Computed values

PBEsol on HSE06 geometries run on InGaZnO4 (P2/m, #10), zinc vacancy complexed with a gallium antisite on the zinc site, Ga and Zn ordered in rows, charge 0, spin 1/2, about Cs symmetry, nucleus: In with 6 O at 2.13 to 2.24 Å, 2.22 Å from the atom with the most spin, mean of 2 alike (remark: this charge is never the stable one) finished: indium-115 quadrupole coupling constant eQV_zz/h = 187 MHz, spin-up minus spin-down electron count in the atom's Voronoi cell = -0.004 electrons
DD-PBE0 on HSE06 geometries run on bixbyite In2O3 (Ia-3, #206), indium vacancy complexed with indium-site titanium, charge -1, spin 1/2, on the In site with 6 O at a mean 2.18 Å and the In site with 6 O at a mean 2.19 Å, about C1 symmetry, nucleus: In with 6 O at 2.13 to 2.23 Å, 4.7 Å from the atom with the most spin (remark: this charge is never the stable one; the sign means little, as η is near 1) finished: indium-115 quadrupole coupling constant eQV_zz/h = -111 MHz